DFT results

1. cubic titanium(III) nitride (space group Fm3̄m), square-microfaceted, densely packed step (type A) on the (111) surface, terminated by N atoms,, unreconstructed single-layer step, vicinal (113) surface, terrace width 4.3 Å, most stable edge termination in PBEsol at mid-range chemical potentials, lowest-coordinated atom 3-fold N, deficit of 0.33 N atoms per period relative to bulk plus terraces: RPBE on rescaled PBEsol geometries (remark: the same calculation in r2SCAN+rVV10 missed its lab check; the unreconstructed terrace may be unstable against steps) step formation energy per period (chemical potentials midway between the pure elements' limits) -577 meV, step formation energy per length (chemical potentials midway between the pure elements' limits) -190.7 meV/Å, step formation energy per period (Ti-rich, at pure Ti's chemical potential) -1089 meV, step formation energy per period (N-rich, at pure N's chemical potential) -66 meV
2. CoSi2, B step (close-packed, with a triangular microfacet) on the (111) surface, fluorite structure, unreconstructed, terrace ending in a whole Si-Co-Si layer, one layer high, from the vicinal (110) surface with terraces 4.3 Å wide, second lowest-energy edge termination in PBEsol at midway chemical potentials, whose least coordinated atom is Si with 3 neighbours, with 1 more Si atom per period than the crystal and its terraces would have: RPBE on rescaled PBEsol geometries (remark: the same calculation in r2SCAN+rVV10 missed its lab check) step formation energy per period (chemical potentials midway between the pure elements' limits) 1322 meV, step formation energy per length (chemical potentials midway between the pure elements' limits) 347.3 meV/Å, step formation energy per period (Co-rich, at pure Co's chemical potential) 1640 meV, step formation energy per period (Si-rich, at pure Si's chemical potential) 1005 meV
3. Al (space group Fm-3m), A step (close-packed, with a square microfacet) on the (111) surface, unreconstructed, one layer high, from the vicinal (557) surface with terraces 13.9 Å wide: DFT-PBEsol (remark: the same calculation in r2SCAN+rVV10 missed its lab check) step formation energy per period 250 meV, step formation energy per length 88.0 meV/Å
4. cubic copper (space group Fm3̄m), open [112̄] step on the (111) surface, obtained from the unreconstructed stepped (354) surface with single-layer steps and 10.1 Å terraces: RPBE on rescaled PBEsol geometries (remark: the same calculation in r2SCAN+rVV10 missed its lab check) step formation energy per period 460 meV, step formation energy per length 102.1 meV/Å
5. NiSi2, B step (close-packed, with a triangular microfacet) on the (111) surface, fluorite structure, unreconstructed, terrace ending in a whole Si-Ni-Si layer, one layer high, from the vicinal (331) surface with terraces 7.7 Å wide, lowest-energy edge termination in PBEsol at midway chemical potentials, whose least coordinated atom is Ni with 6 neighbours, stoichiometric: RPBE on rescaled PBEsol geometries (remark: the same calculation in r2SCAN+rVV10 missed its lab check) step formation energy per period 324 meV, step formation energy per length 83.6 meV/Å
6. tungsten silicide, [11̄0] step on the (110) surface, C11b structure, unreconstructed, one layer high, from the vicinal (2 2 -1) surface with terraces 15.6 Å wide, third lowest-energy edge termination in PBEsol at midway chemical potentials, whose least coordinated atom is W with 5 neighbours, with 1 fewer Si atom per period than the crystal and its terraces would have: r2SCAN+rVV10 on rescaled PBEsol geometries (remark: this method missed its lab check) step formation energy per period (chemical potentials midway between the pure elements' limits) 1784 meV, step formation energy per length (chemical potentials midway between the pure elements' limits) 393.2 meV/Å, step formation energy per period (W-rich, at pure W's chemical potential) 1537 meV, step formation energy per period (Si-rich, at pure Si's chemical potential) 2031 meV
7. cubic nickel monoaluminide (space group Pm3̄m), [001] step on the (110) surface, vicinal (320), terrace width = 10.1 Å, step height = 1 layer, unreconstructed, minimum-energy edge termination (PBEsol, midpoint μ), CN_min = 8 (Al), Al excess vs bulk + terraces = 0.5 atoms/period: RPBE on rescaled PBEsol geometries (remark: the same calculation in r2SCAN+rVV10 missed its lab check) step formation energy per period (chemical potentials midway between the pure elements' limits) 316 meV, step formation energy per length (chemical potentials midway between the pure elements' limits) 108.3 meV/Å, step formation energy per period (Ni-rich, at pure Ni's chemical potential) 638 meV, step formation energy per period (Al-rich, at pure Al's chemical potential) -6 meV
8. moly disilicide, [11̄0] step on the (110) surface, C11b structure, unreconstructed, one layer high, from the vicinal (2 2 -1) surface with terraces 15.6 Å wide, second lowest-energy edge termination in PBEsol at midway chemical potentials, whose least coordinated atom is Si with 5 neighbours, stoichiometric: LDA on rescaled PBEsol geometries (remark: the same calculation in r2SCAN+rVV10 missed its lab check) step formation energy per period 785 meV, step formation energy per length 174.6 meV/Å
9. Mo (space group Im-3m), step along [010] on the (100) surface, unreconstructed, one layer high, from the vicinal (901) surface with terraces 14.1 Å wide: RPBE on rescaled PBEsol geometries (remark: the same calculation in r2SCAN+rVV10 missed its lab check; not converged with the slab's thickness or the k-mesh) step formation energy per period -8 meV, step formation energy per length -2.6 meV/Å
10. hexagonal elemental ruthenium (space group P6₃/mmc), densely packed steps that alternate between A and B on the (0001) facet, vicinal (011̄4), 4.7 Å terraces, step height 1 ML, no reconstruction, avg. of 2 alternating steps: DFT-PBEsol (remark: the same calculation in r2SCAN+rVV10 missed its lab check) step formation energy per period 638 meV, step formation energy per length 237.5 meV/Å
11. cubic metallic rhodium (space group Fm3̄m), B-steps, running along a close-packed direction with triangular microfacets, on the (111) surface, obtained from the unreconstructed stepped (331) surface with single-layer steps and 5.4 Å terraces: DFT-PBEsol (remark: the same calculation in r2SCAN+rVV10 missed its lab check) step formation energy per period 535 meV, step formation energy per length 200.6 meV/Å